DFT results

At the r²SCAN+rVV10 with HSE06 band edges level, hexagonal boron nitride (0001) on a silica (101) (P41212) substrate shows a ΔE_v (BN relative to SiO2) of 2.54 eV and a ΔE_c (BN relative to SiO2) of 0.50 eV.
At the r²SCAN+rVV10 with HSE06 band edges level, tetragonal BaAu2O4 (112) on a cubic calcium fluoride (110) substrate shows a ΔE_v (BaAu2O4 relative to CaF2) of 2.73 eV and a ΔE_c (BaAu2O4 relative to CaF2) of -3.76 eV.
At the HSE06 level, tetragonal cadmium germanium arsenide (101) on a tetragonal cadmium silicon arsenide (101) substrate, fit 2 (remark: not checked against measurements) shows a ΔE_v (CdGeAs2 relative to CdSiAs2) of 0.25 eV and a ΔE_c (CdGeAs2 relative to CdSiAs2) of -0.75 eV.
According to r²SCAN+rVV10 with HSE06 band edges, Fd-3m C(111) on P3121 B2O3(01-11) has a ΔE_v (C relative to B2O3) of 1.62 eV and a ΔE_c (C relative to B2O3) of -1.59 eV.
At the r²SCAN+rVV10 with HSE06 band edges level, hexagonal boron nitride (0001) on a tetragonal lead titanate (100) substrate shows a ΔE_v (BN relative to PbTiO3) of -0.84 eV and a ΔE_c (BN relative to PbTiO3) of 1.82 eV.
According to r²SCAN+rVV10 with HSE06 band edges, cubic strontium titanate (100) on a hexagonal molybdenum diselenide (0001) substrate has a ΔE_v (SrTiO3 relative to MoSe2) of -1.41 eV and a ΔE_c (SrTiO3 relative to MoSe2) of 0.53 eV.
According to r²SCAN+rVV10 with HSE06 band edges, trigonal tellurium (10-10) on a monoclinic Bi2Se3O10 (11-1) substrate has a ΔE_v (Te relative to Bi2Se3O10) of 3.12 eV.
At the r²SCAN+rVV10 with HSE06 band edges level, cubic boron nitride (110) on an orthorhombic magnesium heptaboride (011) substrate shows a ΔE_v (BN relative to MgB7) of -1.60 eV and a ΔE_c (BN relative to MgB7) of 2.04 eV.
According to r²SCAN+rVV10 with HSE06 band edges, P3121 Te(10-10) on C2/m Ga4GeO8(001) has a ΔE_v (Te relative to Ga4GeO8) of 3.98 eV and a ΔE_c (Te relative to Ga4GeO8) of 0.14 eV.
At the r²SCAN+rVV10 with HSE06 band edges level, hexagonal tungsten diselenide (0001) on a tetragonal copper zinc germanium selenide (001) substrate shows a ΔE_v (WSe2 relative to Cu2ZnGeSe4) of -0.35 eV and a ΔE_c (WSe2 relative to Cu2ZnGeSe4) of 0.27 eV.
At the r²SCAN+rVV10 with HSE06 band edges level, cubic TiPtSn (110) on a monoclinic Ga4GeO8 (001) substrate shows a ΔE_v (TiPtSn relative to Ga4GeO8) of 3.27 eV and a ΔE_c (TiPtSn relative to Ga4GeO8) of 0.22 eV.
At the r²SCAN+rVV10 level, tetragonal cadmium tin phosphide (101) on a tetragonal silver indium sulfide (101) substrate, fit 2 (remark: this method missed its lab check) shows a ΔE_v (CdSnP2 relative to AgInS2) of 0.26 eV and a ΔE_c (CdSnP2 relative to AgInS2) of 0.31 eV.